Al$_{5}$Y$_{2}$N$_{7}$ (R-3m, rhombohedral), in the Y$_{2}$Sc$_{5}$N$_{7}$ lattice by DFT-LDA -> effective mass of electrons 0.43 m₀
HfZrS4, sheet, -1% biaxial strain in its plane by DFT (PBEsol) (remark: doubtful) -> effective mass of electrons 0.42 m₀